Simulation summary

According to HISS, Ca₂PdCuP₂ (P6̄m2) has a mean atomic volume of 19.2 A^3/atom. Experiment gives unstrained Co2MnGa (L21, Fm-3m) an ordered moment of 3 μB (for Mn). At the HSE06 level, full-Heusler Co₂MnGa (+4.5% axial strain along [111] at fixed cross-section) shows a DOS near EF (about ±0.2 eV) of 0.244 states/eV per atom, a degree of spin polarisation around EF of 3.47 % and a largest local magnetic moment (spin contribution) of 4.071 Bohr magnetons. According to HSE06, MgSc2Ni (P4/mmm) has a DOS near EF (about ±0.2 eV) of 0.553 states/eV per atom, an avg. Fermi velocity vF of 5.547 10⁵ m/s, a Hill-averaged shear modulus GH of 37.07 GPa, an isotropic Young's modulus in the Voigt–Reuss–Hill (VRH) scheme of 93.94 GPa, an elastic tensor component C11 of 147.8 GPa and an elastic tensor component C12 of 28.06 GPa. At the r2SCAN level, InAl₂N₃ (P3m1) shows a mean atomic volume of 12.1 A^3/atom. According to AM05, Nb₄W (P1̄) has a DOS near EF (about ±0.4 eV) of 1.121 states/eV per atom. According to MACE-MPA-0 (machine-learned potential), Na₂ScSbSe₄ (P2/m) has a Hill-averaged shear modulus GH of 22.37 GPa, an isotropic Young's modulus in the Voigt–Reuss–Hill (VRH) scheme of 56.20 GPa, a Hill-averaged Poisson ratio of 0.256, a polycrystalline P-wave velocity of 3.943 km s⁻¹, a polycrystalline transverse sound velocity of 2.258 km s⁻¹ and a θD^el of 255.4 K. At the HISS level, NiAs-type PtSn (P6₃/mmc) (+1.5% (0001) biaxial strain) (remark: without LO-TO splitting) shows a top zone-centre optical mode of 202 cm^-1. According to PBEsol, Ba4MgTe5 (R-3m) has an orientationally averaged effective hole mass (harmonic average) of 0.402 m_e, a Hill-averaged shear modulus GH of 15.94 GPa, an isotropic Young's modulus in the Voigt–Reuss–Hill (VRH) scheme of 41.45 GPa, an elastic tensor component C11 of 50.48 GPa and an elastic tensor component C12 of 25.02 GPa. According to SOGGA, ordered Ba₀.₅Sr₀.₅PtGe₃ (Amm2) (-0.5% [001] uniaxial strain) has a mean atomic volume of 20.4 A^3/atom. According to LDA, MgAl₂Se₃S (Cm) has a formation energy per atom of -1.03 eV atom⁻¹. At the SevenNet-l3i5 (machine-learned potential) level, Cr₂Ta₂C₃ (C2/m) (+1% (010) biaxial strain) shows an E_strained − E_unstrained of 2.581 meV/atom and a mean in-plane stress (negative in compression) of 3.782 GPa. At the HSEsol level, MnRh2Ga (Fm-3m) shows a DOS near EF (about ±0.2 eV) of 0.285 states/eV per atom, a degree of spin polarisation around EF of 13.75 % and a largest local magnetic moment (spin contribution) of 4.157 Bohr magnetons. According to PBEsol, HfTaN (Pmn2₁) (remark: without LO-TO splitting) has a top zone-centre optical mode of 590 cm^-1. According to r2SCAN, Na2CdGeSe4 (I-4) has an electron effective mass m* of 0.26 m_e. At the r2SCAN level, CdPb₃S₃Se (R3m) shows an orientationally averaged effective hole mass (harmonic average) of 0.733 m_e. At the PBEsol level, MgMoRu₂ (P4/mmm) shows a ρ(300 K) of 23.9 μΩ cm.